Hf atom inserted into amorphous Ru70Ta30, relaxed from the largest voids, mean over sites by DFT-r2SCAN (remark: a learned potential made the glass) => QTAIM charge of Hf at the saddle point of the hop with the smallest migration barrier 1.41 e, volume of the Bader basin of Hf at the easiest hop's saddle 12.7 Å3, magnetic moment of Hf at the saddle point of the lowest-barrier hop 0 μB, d_min(Hf–X), X = any atom, at the lowest-energy-barrier saddle point 2.53 Å
hydroxylated wurtzite ZnO(10-10) with 3.0 on-top OH, 3.0 μ-OH and 3.0 H2O per square nanometre, Hf atom (in C8H25HfN4; bonded to 4 N, and to O of the surface) of reacted Hf(NMe2)4 (turned into C8H25HfN4 (with H from the slab, on O)), coverage 0.75 per nm² by r2SCAN on r2SCAN+rVV10 geometries (remark: other products may be lower) => atoms-in-molecules (AIM) charge on Hf in the ground state 2.42 e, final-state partial charge on Hf from Bader analysis, including the charge of the core hole 2.44 e, increase in the adsorbate's Bader electron population with the core hole (an overestimate of the charge transfer) 0.21
hydroxyl-covered monoclinic HfO2(001) with a bridging OH density of 7.6 × 10¹⁴ cm⁻², surface Hf atom (bonded to 6 O, and to Cl of the adsorbate; 1.1 Å below the adsorbate-free surface's top heavy atom; Hf-O 2.04 to 2.22 Å, Hf-adsorbate Cl 2.73 Å) beside intact adsorbed SiCl4, coverage 0.95 per nm² by r2SCAN on r2SCAN+rVV10 geometries => atoms-in-molecules (AIM) charge on Hf in the ground state 2.65 e, final-state partial charge on Hf from Bader analysis, including the charge of the core hole 2.78 e
Mo(110) (clean surface), Hf atom (bonded to 4 N) of intact adsorbed Hf(NEtMe)4, coverage 0.65 per nm² by r2SCAN on r2SCAN+rVV10 geometries => atoms-in-molecules (AIM) charge on Hf in the ground state 2.14 e, final-state partial charge on Hf from Bader analysis, including the charge of the core hole 1.83 e, increase in the adsorbate's Bader electron population with the core hole (an overestimate of the charge transfer) 1.08
Ru2Al3 (I4/mmm), Hf diffusion by exchange with a vacancy, on Al's site, paired with a vacancy of Al by DFT-r2SCAN => Bader charge on Hf at the saddle point 1.35 e, magnetic moment of Hf at the transition state 0 μB, V_rel (saddle point) 2.6 Å3, shortest Hf-Ru interatomic distance at the saddle point 2.57 Å, shortest Hf-Al interatomic distance at the saddle point 2.71 Å
hydroxylated monoclinic ZrO2(-111), with 4.5 bridging OH per nm², Hf atom (in C4H12HfN2; bonded to 2 N, and to 4 O of the surface) of the adsorbed product of the step O-H* + O-Hf(NMe2)3* → (O)2Hf(NMe2)2* + HNMe2 (earlier: Hf(NMe2)4 binds at O-H and loses NMe2 as HNMe2), coverage 0.75 per nm² by r2SCAN on r2SCAN+rVV10 geometries (remark: the product may have lower forms) => atoms-in-molecules (AIM) charge on Hf in the ground state 2.45 e, final-state partial charge on Hf from Bader analysis, including the charge of the core hole 2.52 e, increase in the adsorbate's Bader electron population with the core hole (an overestimate of the charge transfer) 0.51
hydroxylated hexagonal La2O3(0001) surface at a coverage of 10.0 OH nm⁻², Hf atom (in C7H12HfNO; bonded to O, N and 5 C, and to 3 O of the surface) of the adsorbed product of the step O-Hf(C5H5)(NMe2)2* + H2O → O-Hf(C5H5)(NMe2)(OH)* + HNMe2 (earlier: HfCp(NMe2)3 binds at O-H and loses NMe2 as HNMe2), coverage 0.83 per nm² by r2SCAN on r2SCAN+rVV10 geometries (remark: one of several forms of this termination; the surface is metastable, as it has a lower form; the product may have lower forms; a little less sure, as it converged slowly) => final-state partial charge on Hf from Bader analysis, including the charge of the core hole 2.54 e, increase in the adsorbate's Bader electron population with the core hole (an overestimate of the charge transfer) 0.40
bare rutile TiO2(110), Hf atom (in C6H18HfN3; bonded to 3 N, and to 3 O of the surface) of reacted Hf(NMe2)4 (split into C6H18HfN3 (on O and Ti) and C2H6N (on Ti)), coverage 0.87 per nm² by r2SCAN on r2SCAN+rVV10 geometries (remark: other products may be lower) => atoms-in-molecules (AIM) charge on Hf in the ground state 2.52 e, final-state partial charge on Hf from Bader analysis, including the charge of the core hole 2.58 e, increase in the adsorbate's Bader electron population with the core hole (an overestimate of the charge transfer) 0.43
Hf atom inserted into amorphous Ti42Si8N50, relaxed from the largest voids, mean over sites by DFT-r2SCAN (remark: a learned potential made the glass) => Bader charge of Hf at rest 2.00 e, Bader volume of Hf at rest 12.2 Å3, magnetic moment of Hf at rest 0 μB, dNN of Hf at its relaxed site 2.11 Å
Hf atom inserted into amorphous Ni50Ta50, relaxed from the largest voids, mean over sites by DFT-r2SCAN (remark: a learned potential made the glass) => Bader charge of Hf at rest 1.19 e, Bader volume of Hf at rest 13.9 Å3, magnetic moment of Hf at rest 0 μB, dNN of Hf at its relaxed site 2.47 Å
alpha-quartz SiO2 (P3221), (Hf(Si)–Na(i)) defect complex, charge +1, atom: Hf with 4 O at 1.92 to 1.96 Å, part of the defect by DFT-r2SCAN => QTAIM atomic charge of Hf in the ground state 2.60 e